Crystal, Case, Theory, Remark, "ε(+2/0) − E_VBM, a-InGaZnO4 [eV]"
an O vacancy near the interface of amorphous SiO2 on amorphous InGaZnO4, 0.8 Å into the amorphous InGaZnO4 from interface 1, TASK, one site in one model; the glass itself may hold the carrier; includes a wider rearrangement of the stack; an unsure charge correction; a lower structure may be missing; the same calculation in HSE06 missed its lab check, 2.25